Computed values

crystal & symmetry & system & functional & remark & result \\
\hline
calcium rhodium zinc oxide (Ca$_2$RhZnO$_6$) & C2/m & - & v2-sregTM & - & magnetic moment 0.30 μB per atom \\
tantalum vanadium nitride (TaVN) & P4/nmm & - & r²SCAN+rVV10 & - & near-Fermi-level density of states (DOS, window half-width ≈ 0.2 eV) 0.459 states/eV per atom \\
BaGa2Se4 & Cccm & - & vdW-DF2 & - & m$_e$* 0.39 m_e \\
ZrCo6Si6 & P6/mmm & +3.38% shear strain between [1-100] and [0001] & MACE-MPA-0 (machine-learned potential) & - & elastic strain energy 3.893 meV atom⁻¹; shearing stress 3.063 GPa \\
CoCu5 & P4/mmm & - & MACE-MPA-0 (machine-learned potential) & - & lowest Γ-point phonon frequency excluding acoustic modes (imaginary reported as negative) 84.21 cm-1 \\
MnK$_2$Cl$_4$Br$_2$ & I4/mmm & +2.4% strain along the [001] axis, no transverse cell relaxation & evGW0@r²SCAN & - & calculated band gap E$_g$ 3.31 eV \\
hafnium vanadium antimonide (HfVSb) & I4/mmm & -0.5% isotropic strain within the (110) plane & r2SCAN & - & length of lattice vector a 4.040 Å; unit-cell edge length c 13.99 Å; mass density 10.22 g/cm3; avg. NN distance r$_{NN}$ 2.792 Å; shortest Sb nearest-neighbour distance 2.756 Å; longest center-to-vertex distance in the Sb coordination polyhedron 2.910 Å \\
cobalt copper oxide (Co$_3$CuO) & Pm-3m & - & BEEF-vdW & without LO-TO splitting & maximum zone-center phonon frequency (no LO-TO splitting) 530 cm-1 \\